Computed values

NiPdSi$_{2}$ (space group #31) | DFT (PBEsol) | volume 13 Å³/atom